First-principles data

Formula & Space group & System & Functional & Remark & E$_f$ [eV] \\
\hline
Ga$_2$S$_2$Se & I4$_1$md, no. 109 & neutral S-site vacancy, pure-element reservoirs, 40-atom supercell & SG4 & doubtful: it includes the strain energy of another functional's geometry & 2.33 \\
Ti$_4$WAl$_2$C$_3$ & R3m, no. 160 & neutral Ti-site vacancy (site 4 of 4), pure-element reservoirs, 40-atom supercell & HSE06 hybrid DFT & doubtful: it includes the strain energy of another functional's geometry & 5.72 \\
Cs$_2$MoCl$_4$I$_2$ & I4/mmm, no. 139 & neutral Cs-site vacancy, pure-element reservoirs, 36-atom supercell & DFT (PBEsol) & - & 3.71 \\
K$_3$ScCl$_6$ & R$\bar{3}$, no. 148 & neutral Sc-on-K antisite defect (site 1 of 2), pure-element reservoirs, 30-atom supercell & WC & doubtful: it includes the strain energy of another functional's geometry & 2.19 \\
Ti$_4$GeSi & P4/mcc, no. 124 & neutral Ge-site vacancy, pure-element reservoirs, 24-atom supercell & MS2 & doubtful: it includes the strain energy of another functional's geometry & 3.05 \\
Y$_2$Sc$_2$In$_3$N$_7$ & C2/m, no. 12 & neutral Sc-site vacancy, pure-element reservoirs, 42-atom supercell & r2SCAN+rVV10 & - & 10.30 \\
La2RhAl4Ge2 & C2/m & neutral Ge vacancy, 36-atom cell, from the pure elements & DFT (PBEsol) & - & 2.45 \\
TaRu$_2$Pt & P4/mmm, no. 123 & neutral C interstitial, pure-element reservoirs, 32-atom supercell & r2SCAN+SOC & doubtful: it includes the strain energy of another functional's geometry & 0.15 \\
LaY$_3$Pd$_{12}$ & P4/mmm, no. 123 & neutral La-on-Y antisite defect (site 1 of 2), pure-element reservoirs, 32-atom supercell & PET-MAD-S 1.6 (machine-learned potential) & - & 0.17 \\
In$_4$NAs$_3$ & P$\bar{4}$m2, no. 115 & neutral In-site vacancy (next to 2 N), pure-element reservoirs, 32-atom supercell & r2SCAN+rVV10 & doubtful: it includes the strain energy of another functional's geometry & 3.46 \\
Zr2NiAl8 & P4/mmm & neutral Al vacancy (site 3 of 3), 44-atom cell, from the pure elements & HSE06 hybrid DFT & doubtful: it includes the strain energy of another functional's geometry & 1.37 \\
BaCuO2 & P3121 & neutral Ba vacancy, 36-atom cell, from the pure elements & r2SCAN meta-GGA & - & 6.09 \\
Ta$_2$W$_2$MoN$_5$ & P$\bar{6}$m2, no. 187 & neutral N-site vacancy (next to 3 Mo and 3 W), pure-element reservoirs, 40-atom supercell & DFT-LDA & doubtful: it includes the strain energy of another functional's geometry & 1.64 \\
Sc6IrO12 & R-3 & neutral Ir-on-Sc antisite, 38-atom cell, from the pure elements & r2SCAN meta-GGA & - & 8.46 \\
ceria (CeO$_2$) & Fm$\bar{3}$m, no. 225 & neutral interstitial O, O-rich limit, 48-atom supercell & r2SCAN meta-GGA & doubtful: it includes the strain energy of another functional's geometry & 1.86 \\
Ti$_2$VGe$_6$ & C222, no. 21 & neutral Ge-site vacancy (next to 5 Ge, 4 Ti and 1 V), pure-element reservoirs, 36-atom supercell & HSE06 hybrid DFT & doubtful: it includes the strain energy of another functional's geometry & 2.03 \\